Calculated properties

Crystal	Case	Method	Remark	Mo 3d5/2 core-level binding energy (CLBE, Fermi-level reference, aligned to one measured peak) [eV]	Binding energy offset of the molybdenum 3d5/2 photoemission peak from the substrate's own peak [eV]
p(2×1)-O/Mo(110) (0.5 ML, threefold hollow)	surface Mo atom (bonded to 2 O and 10 Mo, and to N of the adsorbate; 1.0 Å below the adsorbate-free surface's top heavy atom) beside reacted Hf(NEtMe)4 (split into C9H24HfN3 (on Mo and O) and C3H8N (on Mo)), surface concentration Γ = 0.55 nm⁻²	PBEsol ΔSCF on r2SCAN+rVV10 geometries	its lab check passed, but had no case like this; other products may be lower	228.34	0.44